First-principles data

* orthorhombic Mo$_{2}$NiRu (space group Pmmm): TM density of states within about 0.2 eV of the Fermi level 0.935 states/eV per atom, mean Fermi velocity 3.535 10⁵ m/s
* CGaMo$_{2}$ MAX phase, +2% uniaxial strain along [1-100], other dimensions held: AM05 density of states within about 0.2 eV of the Fermi level 0.571 states/eV per atom, energy relative to the unstrained cell 4.800 meV/atom, uniaxial stress, positive in tension 6.173 GPa
* cubic BaNb$_{2}$O$_{6}$Sr (space group Fm$\bar{3}$m), at 2.5 GPa: DFT (PBEsol) density of states within about 0.2 eV of the Fermi level 0.233 states/eV per atom
* Mo2IrRh (space group P4/mmm), +0.8% biaxial strain in the (001) plane: DFT (r2SCAN) density of states within about 0.2 eV of the Fermi level 0.488 states/eV per atom, mean Fermi velocity 7.242 10⁵ m/s, energy relative to the unstrained cell 2.950 meV/atom, mean in-plane stress, positive in tension 4.260 GPa
* PdNiGe (space group P4/nmm), +0.5% uniaxial strain along [110]: DFT (r2SCAN) density of states within about 0.2 eV of the Fermi level 0.162 states/eV per atom, energy relative to the unstrained cell 0.208 meV/atom, uniaxial stress, positive in tension 0.988 GPa
* rhombohedral BaCu$_{2}$In (space group R$\bar{3}$m): DFT-LDA density of states within about 0.2 eV of the Fermi level 0.565 states/eV per atom, mean Fermi velocity 5.353 10⁵ m/s
* orthorhombic MoTaW$_{2}$ (space group Immm): DFT (PBEsol) density of states within about 0.2 eV of the Fermi level 0.392 states/eV per atom, mean Fermi velocity 7.879 10⁵ m/s, shear modulus (Hill average) 128.8 GPa, Young's modulus (Hill average) 335.9 GPa, Poisson's ratio (Hill average) 0.303, longitudinal speed of sound in a polycrystal 5.224 km/s
* MgScTiCSn (space group Pmmm), +0.75% uniaxial strain along [010]: DFT (r2SCAN) density of states within about 0.2 eV of the Fermi level 0.555 states/eV per atom, energy relative to the unstrained cell 0.553 meV/atom, uniaxial stress, positive in tension 1.321 GPa
* tetragonal InIrRhTi (space group I$\bar{4}$m2), -0.5% biaxial strain in the (001) plane: hybrid DFT (HSE06) density of states within about 0.2 eV of the Fermi level 0.230 states/eV per atom, mean Fermi velocity 8.025 10⁵ m/s, energy relative to the unstrained cell 0.727 meV/atom, mean in-plane stress, positive in tension -1.562 GPa
* tetragonal Bi$_{2}$SnZn (space group I$\bar{4}$2d), -0.75% uniaxial strain along [001]: DFT-LDA density of states within about 0.2 eV of the Fermi level 0.115 states/eV per atom, energy relative to the unstrained cell 0.210 meV/atom, uniaxial stress, positive in tension -0.275 GPa
* orthorhombic AuGeY$_{2}$ (space group Amm2), on the lattice of Y2PdGe: DFT (PBEsol) density of states within about 0.2 eV of the Fermi level 0.547 states/eV per atom, mean Fermi velocity 3.379 10⁵ m/s
* Au4AgSn3 (space group Pmm2): optPBE-vdW density of states within about 0.2 eV of the Fermi level 0.383 states/eV per atom
* TiHfNbC3 (space group Imm2): DFT (PBEsol) density of states within about 0.2 eV of the Fermi level 0.278 states/eV per atom, shear modulus (Hill average) 202.4 GPa, Young's modulus (Hill average) 488.4 GPa, Drude plasma energy (mean over directions) 5.192 eV, resistivity times mean free path, ρλ (mean over directions) 11.71 10⁻¹⁶ Ω m², Poisson's ratio (Hill average) 0.207
* hexagonal InPt (space group P6$_{3}$/mmc): TPSS density of states within about 0.2 eV of the Fermi level 0.331 states/eV per atom, mean Fermi velocity 8.787 10⁵ m/s
* TiMnRhPb (space group F-43m): DFT-LDA density of states within about 0.2 eV of the Fermi level 0.396 states/eV per atom, mean Fermi velocity 1.616 10⁵ m/s, shear modulus (Hill average) 75.21 GPa, Young's modulus (Hill average) 200.7 GPa, elastic constant C11 294.6 GPa, elastic constant C12 155.6 GPa
* hexagonal Ge$_{2}$RhSi$_{3}$Zr$_{3}$ (space group P$\bar{6}$2m), on the lattice of Zr3RhGa3Ge2: r2SCAN+SOC density of states within about 0.2 eV of the Fermi level 0.604 states/eV per atom